crystal; symmetry; method; remark; result; lab value
BAlAsSb; Pmm2; PET-OMAD-S (machine-learned potential); -; atomic volume 20.3 Å³ per atom; -
Bi2O3 (bismuth sesquioxide); R-3c; PBE; -; effective mass of electrons 0.77 mₑ; -
Mn4N (tetramanganese nitride); Pm-3m; PBE; doubtful; net magnetic moment μ 0.29 μB per atom; saturation moment per atom 0.24 μB (net moment per unit cell of Mn4N)
WFeCo3Cu3; P-4m2; MACE-MPA-0 (machine-learned potential); -; bulk modulus B 181 GPa; -